HSEsol predicts that TlO3Cl (R3m) has a computed energy band gap of 5.5 eV.

HSE06 hybrid DFT gives Ru2YAsP (Fmm2) a volume per atom of 16 Å3/atom.

HSE06 hybrid DFT gives a neutral Ta vacancy (site 2 of 7) in Ta7NbN4 (P3m1) (48-atom cell, from the pure elements) (remark: doubtful: it includes the strain energy of another functional's geometry) a formation enthalpy of 2.9 eV.

PBEsol+D3(BJ) predicts that CdMgSe2 (I-42d) has a directionally averaged hole effective mass (harmonic mean) of 0.343 m0.

r2SCAN meta-GGA gives a (1 1 0)-oriented BiSc3Te2 surface (I4/mmm) (11.7 Å slab) an average nearest-neighbor distance of 2.900 Å, a geometric slab thickness excluding atomic radii of 9.641 Å and a shortest interatomic contact of 2.832 Å.

Stillinger-Weber (force field) predicts that Zn2Cd3Se3TeS (Cm) has a VRH shear modulus G of 30.40 GPa, a Young's modulus (Voigt–Reuss–Hill average) of 78.32 GPa, a maximum zone-centre vibrational frequency of the computational cell of 413.6 cm-1, an energy of mixing ΔE_mix (reference states: Cd3Zn2Se3Te2 and Cd3Zn2Se3S2, both in space group Cm) of 12.51 meV per atom, a Poisson's ratio ν_H in the Hill approximation of 0.288 and a longitudinal wave velocity of the polycrystalline aggregate of 4.307 km s⁻¹.

PBEsol+DMFT gives a Mo-for-Nb substitution in AlV2Nb (Fm-3m) (sublattice concentration 1/8) a maximum PM-phase persistent d-shell moment of 0.402 μB and a largest instantaneous d-electron local moment of 1.971 μB.

r2SCAN meta-GGA gives Na2TaBiO6 (R3) a computed maximum gap around the Fermi energy of 1.783 eV and a computed energy separation between the highest filled and lowest empty states of 1.783 eV.